{"compound": "HfTi₂N₃ (hafnium titanium nitride)", "space_group": "P3̄m1, no. 164", "system": "O atom occupying a N lattice site (O_N) (next to 3 Hf and 3 Ti), 1 out of 12", "method": "GGA-PBE", "DOS within ~0.4 eV of EF [states/eV per atom]": 0.394}
{"compound": "TaW3Si8", "space_group": "Pmmm", "system": "neutral Si vacancy (next to 5 Si, 1 Ta and 4 W), 24-atom cell", "method": "LDA", "DOS within ~0.4 eV of EF [states/eV per atom]": 0.324}
{"compound": "Bi₂Sb₂Se₃Te₃", "system": "neutral Te vacancy defect (Vac_Te) (next to 3 Sb) in a sheet, calculated in a cell of 20 atoms", "method": "GGA-PBE", "remark": "doubtful", "electron affinity (EA) [eV]": 4.66}
{"compound": "MgZn3S4", "space_group": "P3m1", "system": "neutral Mg vacancy, 32-atom cell, from the pure elements", "method": "MACE-MPA-0 (machine-learned potential)", "defect formation enthalpy ΔHf [eV]": 5.01}